formula & symmetry & case & method & remark & result \\
\hline
beta-Ga$_2$O$_3$ & C2/m & point defect O$_{\mathrm{i}}$, spin magnetic moments of 1 and 0 μB in charge states +1 and 0, respectively & DD-r²SCAN & such values missed their lab check & relaxation energy (charge +1, from the geometry of charge 0) 1.61 eV; Huang Rhys factor (charge +1, from the geometry of charge 0) 48; effective phonon energy (charge +1, along the +1/0 configuration coordinate) 30 meV; relaxation energy (charge 0, from the geometry of charge +1) 1.84 eV; Huang Rhys factor (charge 0, from the geometry of charge +1) 43; effective phonon energy (charge 0, along the +1/0 configuration coordinate) 39 meV \\
zinc blende CdTe & - & point defect Te$_{\mathrm{i}}$, spin magnetic moments of 0 and 1 μB in charge states +2 and +1, respectively & HISS & the same atoms are lower as another defect; such values missed their lab check & relaxation energy (charge +1, from the geometry of charge +2) 1.43 eV \\
alpha-GaN & - & (Vac$_{\mathrm{N}}$–Mn$_{\mathrm{Ga}}$) defect complex, spin magnetic moments of 5 and 4 μB in charge states 0 and -1, respectively & r2SCAN & such values missed their lab check & relaxation energy (charge 0, from the geometry of charge -1) 0.67 eV; Huang Rhys factor (charge 0, from the geometry of charge -1) 24; effective phonon energy (charge 0, along the 0/-1 configuration coordinate) 24 meV; relaxation energy (charge -1, from the geometry of charge 0) 0.65 eV; Huang Rhys factor (charge -1, from the geometry of charge 0) 21; effective phonon energy (charge -1, along the 0/-1 configuration coordinate) 26 meV \\
monoclinic ZnGaInO$_4$ & P2/m & (Vac$_{\mathrm{Zn}}$–Mg$_{\mathrm{Zn}}$) defect complex, cation-ordered structure, total magnetic moment 1 μB for q = +1 and 0 μB for q = 0 & HSE06 & one charge is never the lowest (negative U); such values missed their lab check & relaxation energy (charge +1, from the geometry of charge 0) 1.29 eV; Huang Rhys factor (charge +1, from the geometry of charge 0) 36; effective phonon energy (charge +1, along the +1/0 configuration coordinate) 32 meV; relaxation energy (charge 0, from the geometry of charge +1) 1.57 eV; Huang Rhys factor (charge 0, from the geometry of charge +1) 42; effective phonon energy (charge 0, along the +1/0 configuration coordinate) 34 meV \\
cubic diamond (C) & - & (H$_{\mathrm{i}}$–As$_{\mathrm{C}}$) defect complex, spin magnetic moments of 0 and 1 μB in charge states +2 and +1, respectively & DD-r²SCAN & the pair isn't bound at some charges; such values missed their lab check & relaxation energy (charge +2, from the geometry of charge +1) 0.42 eV; Huang Rhys factor (charge +2, from the geometry of charge +1) 7.2; effective phonon energy (charge +2, along the +2/+1 configuration coordinate) 59 meV; relaxation energy (charge +1, from the geometry of charge +2) 1.79 eV; Huang Rhys factor (charge +1, from the geometry of charge +2) 17; effective phonon energy (charge +1, along the +2/+1 configuration coordinate) 104 meV \\
3C-SiC & - & point defect Rh$_{\mathrm{Si}}$, spin magnetic moments of 0 and 1 μB in charge states +1 and 0, respectively & DD-r²SCAN & such values missed their lab check & relaxation energy (charge +1, from the geometry of charge 0) 0.31 eV; Huang Rhys factor (charge +1, from the geometry of charge 0) 4.5; effective phonon energy (charge +1, along the +1/0 configuration coordinate) 60 meV; relaxation energy (charge 0, from the geometry of charge +1) 0.30 eV; Huang Rhys factor (charge 0, from the geometry of charge +1) 4.2; effective phonon energy (charge 0, along the +1/0 configuration coordinate) 63 meV \\
zincite (ZnO) & - & point defect As$_{\mathrm{Zn}}$, spin magnetic moments of 0 and 1 μB in charge states +3 and +2, respectively & HSE06 & one charge is never the lowest (negative U); from an extrapolated curve; such values missed their lab check & relaxation energy (charge +2, from the geometry of charge +3) 1.03 eV; Huang Rhys factor (charge +2, from the geometry of charge +3) 30 \\
anatase TiO$_2$ & - & point defect Y$_{\mathrm{Ti}}$, spin magnetic moments of 1 and 0 μB in charge states 0 and -1, respectively & r2SCAN & the same atoms are lower as another defect; from an extrapolated curve; such values missed their lab check & relaxation energy (charge 0, from the geometry of charge -1) 0.94 eV; Huang Rhys factor (charge 0, from the geometry of charge -1) 24 \\
α-Al$_2$O$_3$ & R$\bar{3}$c & point defect Ta$_{\mathrm{i}}$, spin magnetic moments of 2 and 1 μB in charge states +1 and 0, respectively & HISS & such values missed their lab check & relaxation energy (charge +1, from the geometry of charge 0) 1.88 eV; Huang Rhys factor (charge +1, from the geometry of charge 0) 49; effective phonon energy (charge +1, along the +1/0 configuration coordinate) 33 meV; relaxation energy (charge 0, from the geometry of charge +1) 1.31 eV; Huang Rhys factor (charge 0, from the geometry of charge +1) 31; effective phonon energy (charge 0, along the +1/0 configuration coordinate) 34 meV \\
monoclinic HfO$_2$ & P2$_1$/c & (H$_{\mathrm{i}}$–Y$_{\mathrm{Hf}}$) defect complex, spin magnetic moments of 1 and 0 μB in charge states +1 and 0, respectively & DD-r²SCAN & from an extrapolated curve; such values missed their lab check & relaxation energy (charge +1, from the geometry of charge 0) 1.24 eV; Huang Rhys factor (charge +1, from the geometry of charge 0) 41 \\
rhombohedral LaAlO3 & R-3c & Bi on Al's site, net spin 1 μB at charge +1 and 0 μB at charge 0 & r2SCAN & one charge is never the lowest (negative U); such values missed their lab check & relaxation energy (charge +1, from the geometry of charge 0) 1.13 eV; Huang Rhys factor (charge +1, from the geometry of charge 0) 46; effective phonon energy (charge +1, along the +1/0 configuration coordinate) 19 meV; relaxation energy (charge 0, from the geometry of charge +1) 1.12 eV; Huang Rhys factor (charge 0, from the geometry of charge +1) 37; effective phonon energy (charge 0, along the +1/0 configuration coordinate) 25 meV \\
zircon-type HfSiO$_4$ & - & point defect Bi$_{\mathrm{Hf}}$, spin magnetic moments of 1 and 0 μB in charge states 0 and -1, respectively & r2SCAN & such values missed their lab check & relaxation energy (charge 0, from the geometry of charge -1) 0.79 eV; Huang Rhys factor (charge 0, from the geometry of charge -1) 13; effective phonon energy (charge 0, along the 0/-1 configuration coordinate) 49 meV; relaxation energy (charge -1, from the geometry of charge 0) 0.88 eV; Huang Rhys factor (charge -1, from the geometry of charge 0) 15; effective phonon energy (charge -1, along the 0/-1 configuration coordinate) 51 meV \\